Calculated properties

[r2SCAN+rVV10] rhombohedral ZnSnAs2 (zinc tin arsenide) [R3m], at 600 K: κ_ph ∥ a = 7.7 W/m-K, κ_L along b = 7.7 W/m-K, κ_L along c = 4.5 W/m-K
[HSE06 with spin–orbit coupling] α-tin selenide [Pnma], negative charge carriers (e⁻): thermopower S with 1e+18 carriers/cm³ at 900 K = -576 μV/K, thermopower S with 1e+19 carriers/cm³ at 900 K = -396 μV/K, thermopower S with 1e+20 carriers/cm³ at 900 K = -230 μV/K, thermopower S with 1e+21 carriers/cm³ at 900 K = -98 μV/K